At the r2SCAN level, Zn5S4Te in R3m, No. 160 (pressure: 3 GPa) shows a calculated VBM–CBM gap of 0.79 eV.
At the PBEsol level, CsK4H5 in C2/m, No. 12 ((001) biaxial strain, ε = -1%) shows an εs of 9.2.
At the PBEsol level, TaNbP2O10 in Amm2, No. 38 shows a cell volume per atom of 13.5 Å³ per atom.
According to GFN1-xTB (tight binding), InGa5As6 in P31m, No. 157 (-1.5% strain applied along the [11-20] axis) has a cell volume per atom of 24.0 Å³ per atom.